Within HSE06-D3//r²SCAN+rVV10, RuO4 adsorbed on α-cristobalite SiO2(101) with 4.9 Si-CH3 per nm² (coverage 0.61 per nm², intact) (remark: not checked against measurements; at best metastable, as a reacted form is lower in r2SCAN+rVV10) is found to have an adsorption energy E_ads (negative = exothermic) of -0.39 eV.